Crystal  Symmetry  Theory  ΔH_mix relative to Cs2HgS2 (Pbam) and Cs2HgTe2 (Pbam) [meV atom⁻¹]
ordered Cs2HgTe1.5S0.5  Pm  GGA-PBEsol  8.519